DFT results

Within r2SCAN+rVV10, monoclinic Br2 Ge1 I2 [C2/c, #15] is found to have a theoretical density of 4.24 g/cm^3, a decomposition energy ΔEd (compound minus competing phases) of 8 meV/atom and a cohesive energy of 2.46 eV per atom.
Within r2SCAN meta-GGA, tetragonal Al4 Fe3 [I4/mmm, #139] is found to have a bulk modulus K of 141 GPa.
orthorhombic Ca1 O6 Sr1 Ti2(201) [Cmcm, #63] was studied in r2SCAN meta-GGA, where its specific surface energy equals 1.22 J/m2.
Within r2SCAN meta-GGA, the (110) surface of RbCuO2 [Cmcm] is found to have an ionization potential of 3.47 eV.
tetragonal C1 Cr2 Si2 Y1 [P4/mmm, #123] was studied in r2SCAN meta-GGA, where its bulk modulus K equals 154 GPa.
Within GW (G₀W₀@r2SCAN), RuSi2 [Cmce] (start: r²SCAN) is found to have a theoretical VBM–CBM gap of 1.01 eV.
Within r2SCAN meta-GGA, monoclinic Ga1 Sn1 Y2 [P2_1/m, #11] is found to have a cell volume per atom of 25.7 Å3/atom.
Within r2SCAN meta-GGA, tetragonal Al3 La4 O10 [I4/mmm, #139] is found to have a ΔEf of -3.52 eV per atom.